Q: What does rev-vdW-DF2 give for the ligand-loss step (cyclo[C(CHCH3)CHCHCHCH])Ir(COD)(ad) → cyclo[C(CHCH3)CHCHCHCH](ad) + Ir(COD)(ad) on the (211) facet of Ir (cod: 1,5-cyclooctadiene) (remark: this method missed its lab check; an adsorbate's ring lies on the surface, and has nearly left its metal)?
A: The energy barrier for the surface reaction from the adsorbed initial state is 0.56 eV.

Task: estimate the DD-PBE0 on HSE06 geometries result for a sulfur–strontium defect pair (SO–SrHf) in monoclinic HfO2 (charge -1, spin 1/2, on the O site with 3 Hf at a mean 2.08 Å, about C1 symmetry, nucleus: Hf with 7 O at 2.06 to 2.25 Å and 1 S at 2.73 Å, 2.73 Å from the atom with the most spin) (remark: this charge is never the stable one; the isotropic part lacks core polarization).
Answer: ¹⁷⁷Hf isotropic hyperfine parameter a_iso -11.0 MHz and ¹⁷⁷Hf dipolar HFC A_dip (A∥ = A_iso + 2A_dip) 0.31 MHz

Q: What does HSE06-D3(BJ)//r²SCAN+rVV10 with a CCSD(T) cluster correction give for the reaction PH2* → PH* + H* (decomposition of an adsorbed fragment; the group's H moves to a surface C atom that is bonded to its site) at two bonded surface atoms (C-PH2 and bare C) on otherwise hydrogen-covered diamond (110) surface (1.07 nm² cell) (remark: not checked against measurements)?
A: The ΔE is -0.83 eV.

Task: estimate the harmonic transition-state theory on r²SCAN+rVV10//rev-vdW-DF2 result for the surface reaction of adsorbed H2O with adsorbed Cl, giving adsorbed HCl and OH, on the mixed Ni/Si-terminated (010) face of NiSi with axes ordered b < a < c (remark: the same calculation in rev-vdW-DF2 missed its lab check on barriers).
Answer: log10(k_f/s⁻¹) at 200 °C, per site at unit coverages 8.6, log10(k_f/s⁻¹) at 300 °C, per site at unit coverages 9.3, log10(k_f/s⁻¹) at 400 °C, per site at unit coverages 9.8 and log10(k_rev/s⁻¹) at 300 °C, per site at unit coverages 12.3

Task: estimate the r²SCAN on HSE06 geometries result for F on N's site next to Zn on Ga's site in wurtzite GaN (space group P63mc) (charge 0, spin 1/2, about C1 symmetry, nucleus: F with 2 Ga at 1.98 to 1.99 Å and 1 Zn at 2.20 Å, part of the defect, 2.64 Å from the atom with the most spin) (remark: this charge is never the stable one; in a test radical the isotropic part was over 25% off the all-electron value).
Answer: a_iso(¹⁹F) 1236 MHz and ¹⁹F dipolar hyperfine coupling T (A∥ = A_iso + 2T) 90.2 MHz

Q: What does r²SCAN+rVV10 + harmonic transition-state theory on rescaled r²SCAN geometries and vibrations give for diffusion of interstitial chlorine in hexagonal TaN (space group P-6m2) (at rest Cl takes a site of N and pushes that atom out, in the fastest direction, along [001], under 1 bar each of HCl and H2, as if the solution stayed dilute and no compound formed) (remark: not checked against measurements; the small cell strains the interstitial, raising its energy; the small cell strains the saddle, raising its energy; a lower path may have been missed; reaching this path from the most stable site may cost more)?
A: The log10 permeability in atoms/(m·s) at 100 °C is -174.1, the log10 permeability in atoms/(m·s) at 400 °C is -88.9 and the log10 permeability in atoms/(m·s) at 800 °C is -49.4.

Q: What does rev-vdW-DF2 give for the Au adatom defect in free-standing monolayer BiOCl (remark: depends on the cell's size; the same atoms are lower as another defect; not checked against measurements)?
A: The binding energy of the free neutral atom to the sheet (positive if bound) is 0.90 eV.

Q: What does r²SCAN+rVV10 give for the reaction Ge-Se + HF → Ge-F + H-Se of one molecule with one Ge-Se bond in non-crystalline GeSe2 (at one 2.4 Å bond picked for a low product, with the attacked Ge bonded to 4 Se, and the leaving Se to 2 Ge at an angle of 79° to the bond) (remark: a learned potential made the glass)?
A: The ΔZPE of the pre-reaction complex (vs. free molecule + bare glass) is 0.04 eV and the ZPE-corrected minus uncorrected reaction energy (both measured from the free gas and the empty glass) is 0.00 eV.

Task: estimate the r2SCAN result for an In atom (bonded to 5 O; 2.88 Å from the defect) at an O vacancy holding two H (charge +2; as one H on metal and a hydroxyl; the missing O was bonded to 4 In; nearest metals In at 1.9 Å, In at 2.0 Å, In at 2.4 Å, In at 2.6 Å and In at 3.3 Å) in amorphous In-Zn mixed oxide with a molar In-to-Zn ratio of 2:1 (remark: such values missed their lab check, which had only other elements; a learned potential made the glass; includes a lasting rearrangement of the glass; the sign means little, as η is near 1).
Answer: ¹¹⁵In quadrupole coupling C_Q (eQV_zz/h) 101 MHz and η_Q 0.93

Q: What does ωB97M-V/SMD//B3LYP-D4 give for the second transition state of attack by aqueous HF with H3O⁺ on the In2O3 model cluster InCl2(H2O)-OIn(OH)2(H2O) (In–O cleavage pathway) (3 further explicit waters, etchant at 1 mol/L, its parts already together, a path on which the metal first binds the new group; at this point: In-O breaks)?
A: The In-O Wiberg bond order (bond to the leaving group) is 0.06, the intrinsic atomic orbital (IAO) charge on the In center is 1.37 e and the IAO-derived partial atomic charge on the O being displaced is -0.90 e.

Task: estimate the rev-vdW-DF2//r²SCAN+rVV10 result for the reaction O-H* + SiH3(NiPr2) → O-SiH3* + HNiPr2 (first ligand exchange) on dried amorphous SiO2, with strained, exposed Si and 1.4 free OH per nm² (1.45 nm² cell) (remark: r2SCAN+rVV10 missed its lab check on barriers; one patch of a glass that a learned potential made).
Answer: E_TS relative to the separated reactants -0.67 eV, transition-state energy relative to the adsorbed products 0.74 eV and overall barrier for reaction and desorption, taken as the largest uphill energy difference from any earlier to any later state 0.64 eV

Task: estimate the PBEsol on HSE06 geometries result for a phosphorus–hydrogen defect pair (P_Si–H_i) in zircon (ZrSiO4) (charge -1, spin 1/2, about C1 symmetry, nucleus: Zr with 8 O at 2.20 to 2.36 Å, with the most spin) (remark: this charge is never the stable one).
Answer: net spin within the atom's Voronoi cell 0.477 electrons

Q: What does HSE06 give for V_O–F complex near the a-ZrO2/a-Al2O3 interface (5.2 Å into the amorphous Al2O3 from interface 1) (remark: one site in one model)?
A: The net spin moment of the cell at charge +1 is 0.00 μB, the shortest bond distance from the F atom, to a neighbouring Al, charge state +1 is 1.822 Å and the intrinsic atomic orbital (IAO) partial charge of F in charge state +1 is -0.44 e.

Task: estimate the r²SCAN+rVV10 result for one H2O molecule in amorphous MgSiO3 (at one cell's lowest site, centred 2.52 Å from the nearest atom of the undisturbed glass, closest contact H to O 1.73 Å, at rest) (remark: a learned potential made the glass; for the intact gas, which may also react with the glass).
Answer: 7th highest harmonic frequency of the guest (host atoms fixed) 340 cm⁻¹, 8th highest harmonic frequency of the guest (host atoms fixed) 310 cm⁻¹ and 9th highest harmonic frequency of the guest (host atoms fixed) 130 cm⁻¹

Q: What does HSE06 give for a copper–zinc defect pair (Cu_Zn–Zn_i) in ZnO (in its lowest form at each charge) (remark: not checked against measurements)?
A: The relaxation volume at charge +1, Fermi level at the top of the valence band is 16.2 Å^3, the relaxation volume in charge state +1 with the Fermi level at the conduction band minimum is 18.8 Å^3, the strain derivative of the defect formation energy, dE_f/dε, for biaxial tension in the (001) plane, q = +1, E_F at the VBM is -137 meV/%, the strain derivative of the defect formation energy for uniaxial stress along [100] (tensile strain positive), charge state +1, E_F at the VBM, minimum over defect orientations is -44 meV/% and the max ∂E_form/∂ε for [100] uniaxial stress, tension positive, maximum taken over orientations, charge state q = +1, ε_F = VBM is -28 meV/%.

Task: estimate the r2SCAN result for an O atom (bonded to 1 In and 2 Ga; 3.08 Å from the defect) at an O vacancy holding one H (charge -1; as H on metal; the missing O was bonded to 1 In, 2 Ga and 1 Zn; nearest metals Ga at 1.6 Å, Ga at 1.8 Å, Zn at 2.5 Å, In at 2.8 Å and Ga at 3.3 Å) in a-In–Ga–Zn–O with cation ratio In:Ga:Zn = 2:3:1 (remark: not checked against measurements; a learned potential made the glass; metals trap two of the electrons, and in HSE06 such forms are almost never as stable as charge +1; without the cell's charged background, about 0.2 eV higher per unit of positive charge; with the core hole its sign may differ).
Answer: O 1s XPS binding energy shift (initial-state approximation) referenced to the mean of all O sites in the defect-free film -0.12 eV and O 1s binding energy shift without final-state effects, relative to the same atom in the absence of the defect -0.40 eV

Task: estimate the PBEsol result for atomic I_ads on the (111) face of cubic Cu (space group Fm-3m) (unreconstructed, with the A step (close-packed, with a square microfacet), on the vicinal (557) surface with terraces 12.4 Å wide, one I per 7.6 Å of step, with I at the step, in an fcc hollow, bonded to 1 Cu of the step's edge and 2 Cu of the terrace) (remark: converged only to about 0.04 eV).
Answer: ΔΦ relative to the clean surface -0.13 eV

Task: estimate the r²SCAN+rVV10 result for a (001)-oriented polar orthorhombic Hf0.5Zr0.5O2 film (space group Pca2_1) between two short-circuited RuAl(110) electrodes (8 cation planes thick, ordered alloy, CsCl-type RuAl strained to fit the film, abrupt single-domain model, polarization counted from cubic fluorite, with 1/2 H added for each outermost cation at its top interface) (remark: not checked against measurements).
Answer: shift in the average of the top and bottom electron barriers on switching the polarization from down to up 0.18 eV, energy of the up-polarized state relative to the down-polarized state 0.05 J/m^2 and V_top for equally stable P↑ and P↓ states (first order) -0.04 V

Q: What does binary-encounter-Bethe (BEB) theory on G0W0 levels//ωB97X-D3(BJ) give for gaseous TaH2Cl2 (name: dichlorodihydridotantalum) (remark: not checked against measurements)?
A: The total electron impact ionisation cross-section at 8 eV is 0.0178 Å², the total electron impact ionisation cross-section at 10 eV is 0.233 Å², the total electron impact ionisation cross-section at 12 eV is 0.482 Å², the total electron impact ionisation cross-section at 15 eV is 2.19 Å², the total electron impact ionisation cross-section at 20 eV is 5.51 Å² and the total electron impact ionisation cross-section at 30 eV is 9.49 Å².

Q: What does HSE06 on r²SCAN geometries give for an extra Ir atom in amorphous Al2SiO5 (charge +1, Fermi level at mid-gap, mean over cells' lowest sites) (remark: not checked against measurements; a learned potential made the glass)?
A: The dissolution energy with respect to a free Ir atom is -2.79 eV.

Q: What does r2SCAN give for cleavage along the (111) plane of cubic Ir3Ta (space group Pm-3m) (L12 structure) (remark: this method missed its lab check; leaves out plastic flow and lattice trapping)?
A: The minimum Griffith mode-I fracture toughness over crack-front directions is 1.89 MPa m^0.5 and the Griffith K_Ic for the toughest crack-front direction is 1.90 MPa m^0.5.

Task: estimate the DD-r²SCAN result for an aluminum–vacancy defect pair (AlZn–VZn) in monoclinic InGaZnO4 (space group P2/m) (with its cations ordered, net spin 1 μB at charge 0 and 0 μB at charge -1) (remark: one charge is never the lowest (negative U); such values missed their lab check).
Answer: 0 K emission peak width (FWHM) for capture of a CBM electron by the 0 charge state 0.51 eV

Q: What does rev-vdW-DF2 with HSE06 band edges give for chromium at an interstitial site (Cr_i) in 2H-MoTe2 (space group P63/mmc) (with the pure elements as reservoirs) (remark: a lower state may be missing; not checked against measurements)?
A: The ΔH_f (E_F = E_VBM + E_g/2) is 1.33 eV and the favoured charge state with the Fermi energy at the middle of the band gap is 1 e.

Task: estimate the r²SCAN on r²SCAN+rVV10 geometries result for a surface N atom (bonded to 2 H and 3 Ti; donating an H bond to Cl, donating an H bond to N; 0.2 Å above the adsorbate-free surface's top heavy atom) beside intact adsorbed AlCl3 on (111)-oriented TiN with one NH on every N site of the next growth layer (coverage 1.08 per nm²) (remark: an idealized termination; a bond of the surface opens).
Answer: Q_Bader of N (ground state) -1.51 e and final-state Bader charge of N, including the core-hole charge -1.41 e